r2SCAN with spin-orbit coupling gives BiSbSe2Te [R3m] a valence-band-edge spin splitting calculated with r²SCAN of 39 meV, a conduction-band-edge spin splitting calculated with r²SCAN of 332 meV and a valley splitting at the valence band maximum (r2SCAN) of 39 meV.

r2SCAN with spin-orbit coupling predicts that Y2GeCl2 [R-3m] has a valence-band-edge spin splitting calculated with r²SCAN of 0.000 meV, a coefficient of the k-linear term in the valence-band-edge spin splitting calculated with r2SCAN of 0.00 eV Å, a Rashba-like share of the spin pattern at the top of the valence band (r2SCAN meta-GGA) of 0.00 %, a conduction-band-edge spin splitting calculated with r²SCAN of 0.000 meV and a CBM k-linear spin-splitting strength (r2SCAN+SOC) of 0.00 eV Å.

r2SCAN with spin-orbit coupling predicts that Bi3InSe6 [R3m] has a valence-band-edge spin splitting calculated with r²SCAN of 120 meV, a coefficient of the k-linear term in the valence-band-edge spin splitting calculated with r2SCAN of 1.86 eV Å, a Rashba-like share of the spin pattern at the top of the valence band (r2SCAN meta-GGA) of 100 %, a r²SCAN VB-edge uniaxial spin fraction of 50 % and a r²SCAN-calculated overall uniaxial share of spin polarisation at the valence band edge of 50 %.

r2SCAN with spin-orbit coupling predicts that AlCdSSb [R3m] has a valence-band-edge spin splitting calculated with r²SCAN of 0.000 meV, a coefficient of the k-linear term in the valence-band-edge spin splitting calculated with r2SCAN of 0.01 eV Å, a Rashba-like share of the spin pattern at the top of the valence band (r2SCAN meta-GGA) of 0.00 %, a conduction-band-edge spin splitting calculated with r²SCAN of 0.000 meV and a CBM k-linear spin-splitting strength (r2SCAN+SOC) of 0.17 eV Å.

r2SCAN with spin-orbit coupling gives ordered Hg0.5Cd0.5BeS2 [I-42m] a valence-band-edge spin splitting calculated with r²SCAN of 0.000 meV, a coefficient of the k-linear term in the valence-band-edge spin splitting calculated with r2SCAN of 0.02 eV Å, a Rashba-like share of the spin pattern at the top of the valence band (r2SCAN meta-GGA) of 0.00 %, a conduction-band-edge spin splitting calculated with r²SCAN of 0.000 meV and a CBM k-linear spin-splitting strength (r2SCAN+SOC) of 0.05 eV Å.